DFT results

Within PET-OMAD-S (machine-learned potential), InGa3AlP3As2 (space group C222) is found to have an incompressibility of 70 GPa.
Ni7PdSe8 (space group P-3m1) was studied in PBEsol+DMFT, where its largest long-lived d-shell local moment in the paramagnetic state equals 0.184 Bohr magnetons, its largest unscreened (instantaneous) d-shell local moment equals 1.061 Bohr magnetons and its quasiparticle mass renormalization equals 1.469.
Ta substituting for Mo in MoAgCl6 (space group R-3) (1 in 4) was studied in r²SCAN, where its DOS within ~0.4 eV of E_F equals 0.303 states/eV per atom, its spin polarization near E_F equals 96.64 %, its total magnetization of the cell equals 3 Bohr magnetons and its maximum site-projected spin moment equals 0.963 Bohr magnetons.
Within r²SCAN, a (100)-oriented YCuBC surface (space group P4/nmm) (3.5 Å slab) is found to have a workfunction of 3.5 eV.
The neutral V_Hf defect (8-fold site) in Hf3Ru4Fe (space group P4/mmm) (pure-element reservoirs, 32-atom supercell) was studied in PET-OMat-S (machine-learned potential), where its defect formation enthalpy ΔH_f equals 4.6 eV.
Within r²SCAN+rVV10, a (100)-oriented LaPd2GaGe surface (space group P4/nmm) (4.3 Å slab) is found to have a theoretical energy band gap of 0.0 eV.
Within HSE, a (100)-oriented WRu3 surface (space group I4/mmm) (5.7 Å slab) (remark: doubtful: it includes the strain energy of another functional's geometry) is found to have a surface energy of 3.5 J/m2.
CrGaS3 (space group Cmc2_1) was studied in rev-vdW-DF2 (remark: doubtful), where its hole effective mass m_h* harmonically averaged over directions equals 1.719 mₑ.